Calculated properties

Formula & Space group & Case & Functional & Computed VBM–CBM gap [eV] \\
\hline
Ti$_{3}$Co$_{2}$ & P4/mmm, no. 123 & spin-unpolarized & DFT (r2SCAN) & 0.00 \\